DFT results

Au; r2SCAN meta-GGA; density of states within about 0.2 eV of the Fermi energy: 0.272 states/eV per atom; average Fermi velocity: 14.25 10⁵ m/s; Hill-averaged shear modulus GH: 20.40 GPa; E_Hill: 58.62 GPa; elastic stiffness constant C11: 169.7 GPa; elastic stiffness constant C12: 145.9 GPa; vs experiment: shear modulus 27 GPa (fcc), Young's modulus 80 GPa, C11 192.5 GPa (single crystal), C12 162.98 GPa (single crystal, 296.5 K)
rhombohedral ZnCu (space group No. 166); DFT (PBE); density of states within about 0.2 eV of the Fermi energy: 0.271 states/eV per atom
rhombohedral AlNi (space group No. 166); DFT (PBEsol); density of states within about 0.2 eV of the Fermi energy: 0.403 states/eV per atom; average Fermi velocity: 6.307 10⁵ m/s
monoclinic AgMo3 (space group No. 10), uniaxially strained by +3% along [100]; DFT-LDA; density of states within about 0.2 eV of the Fermi energy: 0.749 states/eV per atom; E_strained − E_unstrained: 4.963 meV/atom; uniaxial normal stress (compression negative): 2.964 GPa
TiZrTe4 (space group P2/m); SCAN; density of states within about 0.2 eV of the Fermi energy: 0.321 states/eV per atom
VO2(R), under biaxial strain of -2.4% in the (001) plane; DFT (PBE); density of states within about 0.2 eV of the Fermi energy: 0.547 states/eV per atom; spin polarisation near the Fermi level: 99.25 %; largest local spin magnetic moment μ_spin: 0.828 μB; E_strained − E_unstrained: 15.79 meV/atom; avg. in-plane stress (+ = tension): -10.67 GPa
tetragonal Al3CuNi4 (space group No. 123); DFT (PBE); density of states within about 0.2 eV of the Fermi energy: 0.511 states/eV per atom
Ti2NbVN4 (space group C2/m), +1.6% biaxial strain in the (100) plane; DFT (PBEsol); density of states within about 0.2 eV of the Fermi energy: 0.488 states/eV per atom; E_strained − E_unstrained: 7.418 meV/atom; avg. in-plane stress (+ = tension): 7.814 GPa
face-centered cubic Sc; r2SCAN meta-GGA; density of states within about 0.2 eV of the Fermi energy: 1.926 states/eV per atom; average Fermi velocity: 2.742 10⁵ m/s; Hill-averaged shear modulus GH: 17.46 GPa; E_Hill: 47.02 GPa; elastic stiffness constant C11: 61.86 GPa; elastic stiffness constant C12: 45.84 GPa; vs experiment: Sc (hexagonal, P63/mmc): Young's modulus 74.4 GPa; Sc (α, close-packed hexagonal, P63/mmc): shear modulus 29.1 GPa (300 K)
orthorhombic Al3Ag (space group No. 65), cell parameters taken from CuAl3; r2SCAN meta-GGA; density of states within about 0.2 eV of the Fermi energy: 0.329 states/eV per atom
rhombohedral SnPbFe3 (space group No. 166), under +5.4% shear between [0001] and [1-100]; DFT (PBE); density of states within about 0.2 eV of the Fermi energy: 0.588 states/eV per atom; largest local spin magnetic moment μ_spin: 2.258 μB; E_strained − E_unstrained: 7.030 meV/atom; shear stress: 2.344 GPa
trigonal Re2S3Se (space group No. 156); DFT (PBE); density of states within about 0.2 eV of the Fermi energy: 0.771 states/eV per atom
CaF2-type PtAl2; WC; density of states within about 0.2 eV of the Fermi energy: 0.395 states/eV per atom; average Fermi velocity: 9.897 10⁵ m/s
hexagonal close-packed Ta; r2SCAN meta-GGA; density of states within about 0.2 eV of the Fermi energy: 1.185 states/eV per atom; average Fermi velocity: 5.222 10⁵ m/s
ZrCuPb2 (space group P4/nmm); revTPSS; density of states within about 0.2 eV of the Fermi energy: 0.494 states/eV per atom
monoclinic Mo3HfN4 (space group No. 12); DFT (PBEsol); density of states within about 0.2 eV of the Fermi energy: 0.376 states/eV per atom